Simulation summary

- beta-Ga2O3 (C2/m), defect pair of a H interstitial defect and Ti substituting for Ga, charge +1, spin 1/2, on the Ga site with 6 O at a mean 2.00 Å, about C1 symmetry, nucleus: Ga with 6 O at 1.93 to 2.09 Å, 3.04 Å from the atom with the most spin: r2SCAN on HSE06 geometries ⁶⁹Ga quadrupolar coupling constant CQ 8.62 MHz, Voronoi spin population of the atom 0.010 electrons
- wurtzite GaN (P63mc), Mn on Ga's site next to interstitial Li, charge +1, spin 2, about C1 symmetry, nucleus: Ga with 4 N at 1.93 to 1.99 Å, 3.06 Å from the atom with the most spin: PBEsol on HSE06 geometries ⁶⁹Ga quadrupolar coupling constant CQ 13.3 MHz, Voronoi spin population of the atom 0.010 electrons
- monoclinic ZrO2 (P21/c), Ga on Zr's site next to Nb on Zr's site, charge -1, spin 1/2, about C1 symmetry, nucleus: Ga with 5 O at 1.93 to 2.09 Å, part of the defect, 3.15 Å from the atom with the most spin: r2SCAN on HSE06 geometries (remark: the sign means little, as η is near 1) ⁶⁹Ga quadrupolar coupling constant CQ 14.9 MHz
- wurtzite AlN, defect pair of a H interstitial defect and Ga substituting for Al, charge 0, spin 1/2, about Cs symmetry, nucleus: Ga with 4 N at 1.94 to 1.95 Å, part of the defect, 2.46 Å from the atom with the most spin: DD-PBE0 on HSE06 geometries (remark: this charge is never the stable one; the sign means little, as η is near 1) ⁶⁹Ga quadrupolar coupling constant CQ -3.19 MHz
- rocksalt MgO, defect pair of Na substituting for Mg and Ga substituting for Mg, charge -1, spin 1/2, about C2v symmetry, nucleus: Ga with 6 O at 2.08 to 2.29 Å, part of the defect and with the most spin: PBEsol on HSE06 geometries (remark: this charge is never the stable one; the sign means little, as η is near 1) ⁶⁹Ga quadrupolar coupling constant CQ 3.94 MHz
- InGaZnO4 (P2/m), defect pair of W substituting for In and N substituting for O, Ga and Zn ordered in rows, charge +1, spin 1/2, on the In site with 6 O at a mean 2.19 Å and the O site with 1 Ga and 3 In at a mean 2.15 Å, about Cs symmetry, nucleus: Ga with 4 O at 1.88 to 2.08 Å and 1 N at 2.04 Å, 3.48 Å from the atom with the most spin: DFT-HSE06 (remark: sensitive to the k-mesh) ⁶⁹Ga quadrupolar coupling constant CQ 9.78 MHz, quadrupolar asymmetry parameter ηQ 0.15, Voronoi spin population of the atom -0.001 electrons, local p-channel spin population (PAW-sphere projection) -0.001 electrons, atomic d spin population ρd (PAW sphere) -0.001 electrons